{"formula": "PtInF6", "sg": "C2/m", "case": "sheet, 1 layer", "xc": "optB88-vdW", "energy of formation [eV per atom]": -1.77}
{"formula": "NbTeBr3", "sg": "P2/c", "case": "Nb(Te)^0 defect, simulation box of 40 atoms", "xc": "r2SCAN+D3(BJ)-ATM", "net spin moment of the cell [μB]": 1, "largest spin moment on one atom [μB]": 0.733}
{"formula": "Zn2HgTe3", "sg": "Pm", "case": "Al(Zn) defect (site 4 of 4), 1/8 substitution", "xc": "PBEsol+D3", "remark": "doubtful: it includes the strain energy of another functional's geometry", "substitution energy [eV]": 0.38}
{"formula": "(1 0 0) Pd5Se surface", "sg": "C2/m", "case": "7.7-Å-thick slab", "xc": "DFT (r2SCAN)", "surface energy [J/m²]": 0.67}